Calculated properties

At the r2SCAN meta-GGA level, alpha-La3Al11 shows a theoretical density of 4.04 g/cm³, a decomposition energy (negative if stable) of -2 meV atom⁻¹, a cohesive energy (E_coh) of 4.09 eV/atom and a D(E_F) of 0.25 per eV per atom.